formula	space group	case	theory	remark	result
gaseous MoHCl4	-	name: tetrachlorohydridomolybdenum	ωB97X-D3(BJ)	-	largest Cl–Mo–H bond angle 122 °
cleavage of the OsOF–O bond in gas-phase OsO₂F	-	-	r²SCAN-D4//ωB97X-D3(BJ)	not checked against measurements	energy required to break the bond at T = 0 K 6.79 eV
6-atom Zn cluster on the W(110) surface	-	lowest form found, unreacted with the surface	RPBE	the same calculation in r2SCAN+rVV10 missed its lab check; a larger cell may hold a lower, longer shape	cluster binding energy per atom vs. separated adatoms on the surface (positive = bound) 0.16 eV; ΔE for detaching one adatom to infinite separation on the surface 0.28 eV; formation energy per metal atom (reference: bulk metal) -0.55 eV; E_bind per atom, free-atom reference (positive = stable) 1.29 eV; energy to split into supported clusters of 4 and 2 atoms 0.44 eV; energy to split into supported clusters of 3 and 3 atoms 0.46 eV
amorphous Ga-Zn oxide (Ga:Zn = 1:5)	-	Zn atom (bonded to 4 O; 3.47 Å from the defect) at an O vacancy (charge 0; the missing O was bonded to 4 Zn; nearest metals Zn at 1.4 Å, Zn at 1.9 Å, Zn at 1.9 Å, Ga at 3.3 Å and Zn at 3.5 Å)	DFT (r2SCAN)	such values missed their lab check; a learned potential made the glass	C_Q (e²qQ/h) of ⁶⁷Zn 15.3 MHz; asymmetry parameter η of the electric field gradient tensor 0.84
amorphous Al₂O₃ with 7.2 OH/nm²	-	reaction O-H* + BuCHCH2 → O-(BuCHCH2·H)* (BuCHCH2 = 1-hexene), 1.11 nm² cell	r²SCAN+rVV10	one patch of a glass that a learned potential made; the slab has a lower form	d_TS(H–C) of the bond formed in the reaction 1.36 Å; d_TS(C–O) of the bond formed in the reaction 2.22 Å; d_TS(O–H) of the bond cleaved in the reaction 1.25 Å; lower bound on the imaginary frequency of the transition state 852 cm⁻¹; zero-point energy of the transition state less that of the separated reactants -0.05 eV
a-WO₃ with 4.1 OH/nm² (W native oxide model)	-	reaction MoCl5 → MoCl4* + Cl* at a full inhibitor layer of butanethiol (bound by BuSH + OH* → C4H9S* + H2O; 4.1 per nm²), 1.46 nm² cell, gas at 10 Pa	transition-state theory on r²SCAN+rVV10	not checked against measurements; from a constrained structure, not a true saddle; one patch of a glass that a learned potential made; with estimated vibrations	log10 of the forward prefactor in s⁻¹ at 400 °C, with the adsorbed state as the initial state 12.5; log10 of the rate constant from the adsorbed state in s⁻¹ at 400 °C 12.7
isolated neutral Mg–Ar atom pair	-	lowest electronic state found, relative to the separate atoms	scalar-relativistic ωB97M-V	not checked against measurements	energy relative to the separated atoms at R = 1.5 Å 11.24 eV; energy relative to the separated atoms at R = 1.6 Å 7.861 eV; energy relative to the separated atoms at R = 1.8 Å 4.038 eV; energy relative to the separated atoms at R = 2 Å 2.247 eV; energy relative to the separated atoms at R = 2.2 Å 1.341 eV; energy relative to the separated atoms at R = 2.4 Å 0.831 eV
PtY₂	Pnma	r2SCAN structure, axes b < a < c	PBEsol + Boltzmann transport with a constant mean free path	the same calculation in r2SCAN missed its lab check; so anisotropic that a polycrystal's value can lie far from the mean	ordinary Hall effect (OHE) coefficient in a weak a-axis magnetic field at 295 K (negative for electrons) 0.049 ×10⁻¹⁰ m³/C; ordinary Hall coefficient R_0 at 295 K in a weak field parallel to b (negative for electron-like carriers) -3.67 ×10⁻¹⁰ m³/C; ordinary part of the weak-field Hall coefficient at 295 K for H//c (R_H < 0 if electron-like) 3.44 ×10⁻¹⁰ m³/C; directional mean of the ordinary Hall coefficient for ω_cτ ≪ 1 at 295 K (R_H < 0 for electrons) -0.062 ×10⁻¹⁰ m³/C
Si3N4 on the polar faces of GaN	-	Ga atom (bonded to 3 N at 1.87 to 1.89 Å; 2.7 Å from the defect's centre; 1.1 Å into the GaN from the interface at the Ga face (0001) of GaN) at an N vacancy (charge +1; 1.5 Å into the amorphous Si3N4 from the interface at the Ga face (0001) of GaN) in a stack	hybrid DFT (HSE06)	one small model of the interface; a bond of the stack has broken	IAO-derived net atomic charge q(Ga) in the ground state 0.93 e
silicon (Si)	-	N_Si-Oᵢ, charge +1	DFT (r2SCAN)	such values missed their lab check; one k-point can split like atoms by about 0.3 eV; the frozen core may make Si's shifts 10 to 20% too large	Si 2p ΔBE (initial state, defective minus perfect crystal, 2-atom average at 3.8 Å from the defect center) 0.02 eV; Si 2p ΔBE (initial state, defective minus perfect crystal, 2-atom average at 4.4 Å from the defect center) 0.35 eV; initial-state Si 2p BE shift vs. pristine bulk (one atom, 4.6 Å from defect center) 0.40 eV; initial-state Si 2p BE shift vs. pristine bulk (one atom, 4.8 Å from defect center) 0.11 eV
tetragonal (P42/nmc) Hf0.5Zr0.5O2 with Ga on 3.12% of the cation sites and Ta on 3.12% of the cation sites	-	stress-free, one quasi-random Hf15Zr15GaTaO64 cell	DFT (LDA)	not checked against measurements	short lattice constant of the pseudocubic cell 5.009 Å; middle pseudocubic lattice parameter 5.012 Å; longest pseudocubic lattice parameter 5.108 Å
Sr-doped polar orthorhombic ZrO₂ (Pca2₁) with Sr on 3.12% of cation sites and charge-compensating vacancies on 1.56% of O sites	-	(001) film at 0% biaxial strain, one quasi-random Zr31SrO63 cell	r²SCAN+rVV10	-	average volume per cation 34.15 Å^3; mean anion polar displacement (fluorite reference) 0.281 Å; average biaxial film stress σ_f (compressive negative) 0.0 GPa
Al(CH₃)₂Cl + TaF₅ → Al(CH₃)₂ClF + TaF₄ reaction with all species adsorbed on Al-terminated Al₃Ta(110)	-	-	harmonic transition-state theory on RPBE//rev-vdW-DF2	further bonds break past the saddle	base-10 logarithm of the per-site forward rate constant in s⁻¹ at 200 °C and unit coverages 8.9; base-10 logarithm of the per-site forward rate constant in s⁻¹ at 300 °C and unit coverages 9.6; base-10 logarithm of the per-site forward rate constant in s⁻¹ at 400 °C and unit coverages 10.0; log10 of the backward rate constant in site⁻¹ s⁻¹ at 300 °C and unit coverages 1.3
planar-constrained hexagonal h-AlN with 16.7% of the cations replaced by Mg and 8.33% by Ta	-	clamped to the wurtzite phase's (0001) plane at +2% biaxial strain, one quasi-random Al36Mg8Ta4N48 cell	DFT (PBEsol)	not checked against measurements	energy above the wurtzite film 151.9 meV per formula unit
O vacancy near the interface of a-HfO₂ on ML WSe₂	-	2.0 Å into the amorphous HfO2 from interface 1, total charge +2, reaction: H in the O vacancy + H on a nearby anion → the vacancy + H2	r²SCAN+rVV10 + harmonic transition-state theory	one path at one site in one model; only H's modes are counted; no tunnelling; not checked against measurements	k_H/k_D for the reverse reaction at 125 °C 2.5; k_H/k_D for the reverse reaction at 400 °C 2.1
ZB GaN containing 2.08% lithium and 4.17% zirconium (cation basis)	-	stress-free, one quasi-random Ga45Zr2LiN48 cell	DFT (r2SCAN)	not checked against measurements	cell parameter a 4.522 Å